First-principles data

TbMgSn (I4/mmm) by r2SCAN => plasma frequency 3.11 eV, RMS Fermi velocity 5.16 ×10⁵ m/s, interconnect figure of merit ρλ 27.6 ×10⁻¹⁶ Ω m², smallest principal plasma frequency 2.13 eV, maximum Drude plasma frequency 3.50 eV, resistivity × MFP along the best axis 22.2 ×10⁻¹⁶ Ω m²
BaNi8As4 (I4/m) by r2SCAN => real part of the dielectric constant at a wavelength of 633 nm -2.6, imaginary part of the dielectric function at 633 nm 15
CaF6RbV (#74) by r2SCAN+U shifted to the HSE06 gap => E_onset (direct absorption, α = 1/μm) 6.05 eV, calculated energy difference ΔE (absorption onset minus band gap) 2.42 eV, E_onset (direct absorption, α = 10/μm) 7.40 eV, direct absorption coefficient at 589 nm 0.00 per μm, photovoltaic efficiency limit of a 0.5 μm film from direct optical transitions 0.0 %
Au4Mn2Pd3 (#12) by r2SCAN => manganese electric field gradient (Vzz) -1.12 ×10²¹ V/m², asymmetry parameter of the electric field gradient at Mn 0.44, magnitude of the Mn quadrupole coupling constant 8.96 MHz, highest zero-field quadrupole resonance frequency of the Mn nuclei 2.59 MHz
CrLi2N3Sr (#61) by r2SCAN => formation energy relative to the convex hull 0.0 meV/atom, E_coh per atom 4.19 eV/atom, mass per unit volume 3.72 g cm⁻³
MoW5 (#65) by r2SCAN => L* value 79, a* -2, b* coordinate in CIELAB colour space 3, CIELAB chroma 3
Au3Mg2Y (#164) by r2SCAN => cell volume per atom 19.7 Å³ per atom
AlIrLaZn (#160) by r2SCAN => dNN(Ir–Al) 2.52 angstrom, dNN(Zn–Al) 2.67 angstrom, dNN(La–Ir) 2.99 angstrom